rev-vdW-DF2 predicts that the band of the bend of NH bonded to Ga and Si (the lower in wavenumber of 2 such; one mode per cell) at the reacting site after the step N-H* + SiMe3(NMe2) → N-SiMe3* + HNMe2 on GaN(10-10) passivated with one NH2 group on every outermost Ga and one H atom on every outermost N (1.0 nm² cell) (remark: not checked against measurements; the product may have lower forms) has an infrared intensity (per cell, field normal to the surface) of 2.7 km/mol.
PBEsol on HSE06 geometries gives substitutional Sn on the Hf site complexed with interstitial O in monoclinic hafnium dioxide (charge -1, spin 1/2, about C1 symmetry, nucleus: O with 2 O at 2.04 to 2.31 Å and 3 Hf at 2.10 to 2.34 Å, part of the defect and with the most spin) (remark: this charge is never the stable one) an isotropic ¹⁷O hyperfine coupling a of -34.8 MHz, an axial ¹⁷O hyperfine coupling b (A∥ = a + 2b) of -83.9 MHz, a quadrupole coupling eQVzz/h of ¹⁷O of -7.15 MHz and a net spin on the atom (in its Voronoi cell) of 0.528 electrons.
r2SCAN on HSE06 geometries gives substitutional F on the O site complexed with substitutional F on the O site in hafnium orthosilicate (HfSiO4) in I41/amd, #141 (charge +1, spin 1/2, about C2 symmetry) (remark: this charge is never the stable one) a net spin on all the F atoms of 0.22 electrons, a net spin on all the Hf atoms of 0.02 electrons, a net spin on all the O atoms of 0.19 electrons and a net spin on all the Si atoms of 0.57 electrons.
r2SCAN gives a Zn atom (bonded to 4 O; 3.59 Å from the defect) at interstitial H (charge +1; as a hydroxyl; nearest metals Zn at 2.3 Å, Zn at 2.4 Å, In at 2.6 Å, In at 2.8 Å and In at 2.9 Å) in a-InZnO (In:Zn = 1:3) (remark: such values missed their lab check; a learned potential made the glass) a quadrupole coupling C_Q of ⁶⁷Zn of 21.7 MHz and a field-gradient asymmetry η of 0.80.
PBEsol on HSE06 geometries gives substitutional Pd on the Si site in zincblende Si0.5Ge0.5 (an ordered alloy, charge -1, spin 1/2, about C1 symmetry, nucleus: Ge with 3 Si at 2.38 to 2.41 Å and 1 Pd at 2.42 Å, 2.42 Å from the atom with the most spin) (remark: not the lowest state that a search found; the ground state is unsure; sensitive to the k-mesh; rough, as it's sensitive to the k-mesh; the isotropic part lacks core polarization) an isotropic ⁷³Ge hyperfine coupling a of -33.8 MHz and an axial ⁷³Ge hyperfine coupling b (A∥ = a + 2b) of -4.66 MHz.
LAK on r2SCAN geometries predicts that a Ga atom (bonded to 4 O at 1.86 to 1.94 Å) in a-InGaO (In:Ga = 1:2) (defect-free, quenched sample 6) (remark: such values missed their lab check; a learned potential made the glass) has a quadrupole coupling C_Q of ⁷¹Ga of 15.5 MHz.
DD-r2SCAN gives substitutional Ga on the Al site complexed with substitutional Y on the Al site in corundum (aluminium oxide) (in its lowest form at each charge) (remark: not checked against measurements) a relaxation volume (charge 0) of 15.9 Å³, a slope of the formation energy with tensile biaxial strain in the (001) plane (charge 0) of -552 meV/% and a slope of the formation energy with tensile strain under uniaxial stress along [100] (charge 0) of -195 meV/%.
ωB97M-V/SMD//B3LYP-D4 gives the Zr-O hydrolysis step in acidic wet etching of ZrO2 (modeled by the Zr(OH)F2-OZr(OH)3 cluster) with aqueous H3O⁺ (3 further explicit waters, etchant at 1 mol/L, hydrolysis) (remark: this method missed its lab check; includes the metal's uptake of water; the metal may hold too few waters; forms with a further bridge, which can be much lower, were left out) a Gibbs energy of the reactant complex relative to the separated reactants (25 °C) of -123.3 kJ/mol, a Gibbs energy of the transition state relative to the separated reactants (Zr-O breaks, 25 °C) of -66.1 kJ/mol and a Gibbs energy of the product complex relative to the separated reactants (25 °C) of -87.5 kJ/mol.
rev-vdW-DF2 gives an ordered monolayer of the thiol C12H26S (R-SH → RS* + ½ H2, R = dodecyl) on adsorbate-free Al(111) surface (3.63 molecules per nm², 1 per cell) (remark: not checked against measurements) a work function of the uncoated surface of 4.27 eV.
r2SCAN+rVV10 gives an O atom (bonded to Ru) of intact adsorbed RuO4 on bare Pd(111) (coverage 0.95 per nm²) a bond length O-Ru of 1.69 Å and a height above the adsorbate-free surface's top heavy atom of 4.4 Å.
r2SCAN on HSE06 geometries predicts that substitutional Ru on the Zr site in monoclinic zirconium oxide in P21/c, #14 (charge +1, spin 3/2, about C1 symmetry, nucleus: O with 1 Ru at 1.91 Å and 2 Zr at 2.26 to 2.27 Å, 1.91 Å from the atom with the most spin) (remark: in a test radical the isotropic part was over 25% off the all-electron value) has an isotropic ¹⁷O hyperfine coupling a of -9.61 MHz and an axial ¹⁷O hyperfine coupling b (A∥ = a + 2b) of 6.55 MHz.
RPBE gives silicon at a Σ = 27 (115)[1-10] symmetrical tilt boundary in an fcc copper bicrystal (one solute atom per 1.00 nm²) (remark: only its sign in r2SCAN was checked against measurements) a Rice-Wang change in the work of separation per solute atom (negative if embrittling) (solute left where the cleavage finds it) of 0.01 eV.
rev-vdW-DF2 predicts that RuOF4 on the (0001) surface of ruthenium precovered with 11.8 hydrogen atoms per nm² (1.02 nm² cell) has a net Bader charge on the adsorbate of -1.62 e, a work function change on adsorption of 1.26 eV and a highest harmonic wavenumber of the adsorbate of 603 cm-1.
HSE06 gives C on a lattice site complexed with S on a lattice site in germanium (Ge) (in its lowest form at each charge) a relaxation volume (charge +1, Fermi level at the valence band top) of -17.0 Å³, a relaxation volume (charge +1, Fermi level at the conduction band bottom) of -8.9 Å³, a slope of the formation energy with tensile biaxial strain in the (001) plane (charge +1, Fermi level at the valence band top) of 100 meV/%, a slope of the formation energy with tensile strain under uniaxial stress along [110] (charge +1, Fermi level at the valence band top, minimum over orientations) of -16 meV/% and a slope of the formation energy with tensile strain under uniaxial stress along [110] (charge +1, Fermi level at the valence band top, maximum over orientations) of 114 meV/%.
PBE0-D3(BJ)//ωB97X-D3(BJ) predicts that an intermediate minimum on the potential energy surface for the gas-phase ligand exchange SnCl2 + SiF4 → SnClF + SiClF3 (singlet, with both the old and the new bonds) (remark: not checked against measurements) has an enthalpy at 298 K relative to the separated reactants of 51.5 kJ/mol.
r2SCAN on r2SCAN+rVV10 geometries predicts that a C atom (in C4H12N2Si; bonded to 3 H and N; one of 4 alike) of reacted SiH2(NMe2)2 (split into C4H12N2Si (on Ir and O), H (on O) and H (on Ir)) on Ir(111) slab with a p(2×2) array of O adatoms in threefold fcc positions (¼ monolayer) (coverage 0.98 per nm²) (remark: other products may be lower; the hole is probably overscreened in this small cell) has a Bader charge of C (with the core hole, counting its charge) of -0.77 e and an adsorbate's gain of Bader electrons with the core hole (which overstates the charge transfer) of 0.52.
harmonic transition-state theory on rev-vdW-DF2 predicts that the fragmentation of surface-bound Al(C2H5)3 into surface-bound Al(C2H5)2 and C2H5 on RhAl(110) with Al/Rh termination and a pre-existing Rh adlayer of 15.8 atoms nm⁻² (1.01 nm² cell) (remark: this method missed its lab check on clean surfaces' barriers; an adsorbed state may be short-lived; it may split as it lands; may be too fast, as any rise to the separated fragments isn't counted) has a log10 of the forward rate constant in s⁻¹ (200 °C) of 11.9, a log10 of the forward rate constant in s⁻¹ (300 °C) of 12.0 and a log10 of the forward rate constant in s⁻¹ (400 °C) of 12.1.
LAK with a full core hole on r2SCAN geometries predicts that an O atom (of a hydroxyl; neighbours Zn at 1.99 Å (which has 4 O), In at 2.15 Å (5 O), Zn at 2.32 Å (5 O); H at 0.987 Å; 0.99 Å from the defect) at interstitial H (charge +1; as a hydroxyl; nearest metals Zn at 2.3 Å, Zn at 2.4 Å, In at 2.7 Å, Zn at 2.9 Å and In at 2.9 Å) in amorphous In-Zn oxide (In:Zn = 2:1) (1 eV broadening, energy scale calibrated to ZnO's measured peak) (remark: not checked against measurements; a learned potential made the glass) has a peak cross-section of the O K-edge absorption (1st of 2 peaks) of 1.16 Mb and a peak cross-section of the O K-edge absorption (2nd of 2 peaks) of 0.93 Mb.
TASK on r2SCAN geometries predicts that AlSb (F-43m) with S on 6.25% of the Sb sites (1.1×10²¹ cm⁻³) (periodic array of neutral dopants, at the undoped r2SCAN+rVV10 lattice, no spin-orbit coupling) (remark: the same calculation in HSE06 missed its lab check; dopant states pin the Fermi level, so the carrier count is an estimate) has a theoretical change in the band gap on doping (between the host-like band edges) of -0.104 eV.
ωB97X-D3(BJ) predicts that the transition state of the gas-phase abstraction Rh(EtCp)(chd) + CH3 → Rh(cyclo[C(CH2CH2)CHCHCHCH])(chd) + CH4 (doublet path; chd: 1,3-cyclohexadiene) has a magnitude of the imaginary frequency of 1851 cm-1, a total Hirshfeld charge on the first reactant's atoms of 0.03 e and a net spin population on the first reactant's atoms of 0.51.
ωB97X-D3(BJ) predicts that the reactant complex of the gas-phase abstraction Mo((CH3)3CN)2(N(CH3)2)2 + CH3 → Mo(CH3C(CH2)(CH3)N)((CH3)3CN)(N(CH3)2)2 + CH4 (doublet) has an entropy at 298 K and 1 bar relative to the separated reactants of -114.0 J/(mol K), a total Hirshfeld charge on the first reactant's atoms of 0.00 e and a net spin population on the first reactant's atoms of 0.04.
r2SCAN predicts that a Ga atom (bonded to 4 O; to 5 O without the defect; 2.18 Å from the defect) at an O vacancy with one H 2.5 Å away (charge +1; as H on metal; the missing O was bonded to 3 Ga; the metals nearest to the vacant site are Ga at 1.8 Å, Ga at 2.2 Å, Ga at 2.3 Å, Zn at 2.8 Å and Ga at 3.1 Å) in amorphous In-Ga-Zn-O (In:Ga:Zn = 1:4:1) (remark: not checked against measurements; a learned potential made the glass; without the cell's charged background, about 0.2 eV higher per unit of positive charge; with the core hole its sign may differ) has an initial-state Ga 1s binding-energy shift (relative to its element's mean in the defect-free film) of 0.26 eV and an initial-state Ga 1s binding-energy shift (relative to the same atom without the defect) of 0.32 eV.
r2SCAN with half a core hole predicts that an O atom (neighbours Zn at 1.93 Å (which has 5 O), In at 2.10 Å (5 O), In at 2.14 Å (6 O)) in a-InZnO (In:Zn = 5:1) (defect-free, quenched sample 3, 1 eV broadening, energy scale calibrated to ZnO's measured peak) (remark: not checked against measurements; a learned potential made the glass) has a peak cross-section of the O K-edge absorption (1st of 2 peaks) of 1.16 Mb and a peak cross-section of the O K-edge absorption (2nd of 2 peaks) of 0.62 Mb.
HSE06 on r2SCAN+rVV10 geometries gives cubic zinc-blende ZnO with Sn substituted on 4.17% of the cation sites and 4.17% of the cation sites left vacant for charge compensation (stress-free, one quasi-random Zn44Sn2O48 cell) (remark: not checked against measurements) an energy relative to the wurtzite phase of 30.0 meV per formula unit.
HISS gives Mo on In's site next to a vacancy of In in bixbyite In2O3 in Ia-3 (on the In site with 6 O neighbours at a mean 2.19 Å and the In site with 6 O neighbours at a mean 2.19 Å, net spin 1 μB at charge +3 and 0 μB at charge +2) (remark: one charge is never the lowest (negative U); a lower electronic state was found; such barriers missed their lab check, and real ones can be far lower) a classical capture barrier from the configuration-coordinate curves (electron capture at charge +3) of 0.00 eV and a Marcus capture barrier (electron capture at charge +3) of 0.00 eV.
r2SCAN ΔSCF on r2SCAN+rVV10 geometries predicts that a surface Zn atom (bonded to 3 O; 1.3 Å below the adsorbate-free surface's top heavy atom) beside reacted AlEt3 (split into C4H10Al (on O) and C2H5 (on Zn)) on hydroxylated wurtzite ZnO(0001), with 5.6 bridging OH per nm² (coverage 0.92 per nm²) (remark: its lab check passed, but had no case like this; the slab has an unscreened polarization field; other products may be lower) has a final-state (screening) part of the Zn 2p3/2 shift (relative to the substrate's own line) of -0.01 eV.
PBEsol on r2SCAN geometries predicts that amorphous Ta50C25N25 with one Ta atom replaced by B (mean over sites) (remark: not checked against measurements; a learned potential made the glass) has a substitution energy (against bulk B and bulk Ta) of 2.22 eV.
r2SCAN predicts that the recoil ejection of Co from the surface of adsorbate-free Co(0001) (kick 25° from the outward normal at a random open azimuth to the Co atom, which has 9 Co-Co bonds to the surface and is outermost, 0.63 nm² cell at 0 K) has a mean length of its Co-Co bonds to the surface (before the kick) of 2.44 Å, a Bader charge of the kicked Co (before the kick) of -0.02 e and a mean Bader charge of the Co bonded to it (before the kick) of -0.01 e.
r2SCAN with HSE06 band edges predicts that substitutional Ir on the Ti site in tetragonal lead titanium oxide (remark: a charge may not be stable; a lower state may be missing) has a lowest stable charge of -3 e.
r2SCAN predicts that a Ga atom (bonded to 4 O; 3.72 Å from the defect) at interstitial H (charge -1; as H on metal; nearest metals Zn at 1.7 Å, Ga at 1.8 Å, Zn at 3.1 Å, Zn at 3.2 Å and Ga at 3.2 Å) in a-GaZnO (Ga:Zn = 1:1) (remark: such values missed their lab check; a learned potential made the glass; usually not the lowest form at this charge) has a quadrupole coupling C_Q of ⁷¹Ga of 27.1 MHz and a field-gradient asymmetry η of 0.22.
PBE0-D3(BJ)/SMD//B3LYP-D4 with no outer waters gives the aqueous conversion of [Ge(H3SiO4)2(OH)4]²⁻ (octahedral, singlet, ligand bound by 2 O, protonated at O ×6) to [Ge(H2SiO4)2(OH)2]²⁻ (trigonal bipyramidal, singlet, ligand bound by 3 O, protonated at O ×4) (balanced by liquid water; ligand, in any protonation state: silicate) (remark: not checked against measurements) a standard Gibbs energy change at 25 °C of 4.3 kJ/mol.
LAK ΔSCF on r2SCAN geometries predicts that the O atom (of those within 4 Å) whose 1s level changes most at interstitial H (charge -1) in amorphous In-Ga-Zn-O (In:Ga:Zn = 1:2:1) (remark: not checked against measurements; a learned potential made the glass; most sites include a lasting rearrangement of the glass; most sites probably have a lower form) has a scatter (1σ) of the core-level O 1s binding-energy shift (over 31 sites) of 0.44 eV.